Simulation summary

compound; space group; functional; Hill shear modulus [GPa]; E_VRH [GPa]; second-order elastic constant C11 [GPa]; second-order elastic constant C12 [GPa]; second-order elastic constant C13 [GPa]; second-order elastic constant C33 [GPa]
PtSe; P42/mmc; PET-OMAD-S (machine-learned potential); 18.01; 51.13; 145.1; 45.86; 103.5; 246.7